rhombohedral V<sub>4</sub>O<sub>7</sub> (tetravanadium heptoxide) (R3m, No. 160) by GGA-PBE => magnetic moment 0.55 μB per atom
Ca3EuN2H2 (R3m) by r2SCAN meta-GGA => calculated least direct gap 0.25 eV
rhombohedral AsInO<sub>3</sub> (R3m, No. 160) by r2SCAN meta-GGA => calculated least direct gap 3.88 eV
xenotime-type europium arsenate by r2SCAN meta-GGA (remark: the magnetic order is undecided) => magnetic moment 1.00 μB per atom